According to Ziman's formula (on r2SCAN's electron-phonon coupling, with PBEsol's spin-orbit correction), orthorhombic HfY3N4 (Cmmm) has a d ln ρ_e-ph/dT at T = 300 K (r2SCAN, SOC-corrected where applicable) of 0.465 % per K. At the Ziman's formula (on r2SCAN's electron-phonon coupling, with PBEsol's spin-orbit correction) level, orthorhombic Ir2NiTi (Cmmm) (spin-orbit: if heavy) shows a d ln ρ_e-ph/dT at T = 300 K (r2SCAN, SOC-corrected where applicable) of 0.368 % per K. At the Ziman's formula (on r2SCAN's electron-phonon coupling, with PBEsol's spin-orbit correction) level, D03 WTa3 (Fm-3m) shows a d ln ρ_e-ph/dT at T = 300 K (r2SCAN, SOC-corrected where applicable) of 0.355 % per K. At the Ziman's formula (on r2SCAN's electron-phonon coupling, with PBEsol's spin-orbit correction) level, tetragonal HfGeSe (P4/nmm) shows a d ln ρ_e-ph/dT at T = 300 K (r2SCAN, SOC-corrected where applicable) of 0.368 % per K. According to Ziman's formula (on r2SCAN's electron-phonon coupling, with PBEsol's spin-orbit correction), cubic WTa (Pm-3m) has a d ln ρ_e-ph/dT at T = 300 K (r2SCAN, SOC-corrected where applicable) of 0.362 % per K. According to Ziman's formula (on r2SCAN's electron-phonon coupling, with PBEsol's spin-orbit correction), SrIrIn4 (Pmma) has a d ln ρ_e-ph/dT at T = 300 K (r2SCAN, SOC-corrected where applicable) of 0.345 % per K. According to Ziman's formula (on r2SCAN's electron-phonon coupling, with PBEsol's spin-orbit correction), trigonal Hf6CN2 (P-31m) has a d ln ρ_e-ph/dT at T = 300 K (r2SCAN, SOC-corrected where applicable) of 0.387 % per K. At the Ziman's formula (on r2SCAN's electron-phonon coupling, with PBEsol's spin-orbit correction) level, rhombohedral Ta3ZrC4 (R-3m) (spin-orbit: if heavy) shows a d ln ρ_e-ph/dT at T = 300 K (r2SCAN, SOC-corrected where applicable) of 0.408 % per K.